Simulation summary

InGaZnO4 in the amorphous state, reaction In-O + H2O → In-OH + H-O of one molecule with one In-O bond, at one 2.09 Å bond picked as typical, with the attacked In bonded to 5 O, and the leaving O to 1 Ga, 1 Zn and 1 In at angles of 102° and 137° to the bond, before the molecule comes by r2SCAN+rVV10 (remark: a learned potential made the glass) → Bader charge on the attacked In atom 1.93 e, q_Bader(leaving O) -1.29 e